* low-density amorphous structure of InGaZnO<sub>4</sub> at 5.24 grams per cubic centimetre, O atom (bonded to 3 In and 1 Zn; 3.68 Å from the defect) at an O vacancy (charge 0; the missing O was bonded to 1 In, 1 Ga and 1 Zn; nearest metals Ga at 1.5 Å, In at 1.9 Å, Zn at 3.0 Å, Zn at 3.4 Å and Zn at 3.7 Å): HSE06 on r²SCAN geometries (remark: such values missed their lab check; a learned potential made the glass) electric quadrupole coupling constant C_Q of the O-17 nucleus 3.94 MHz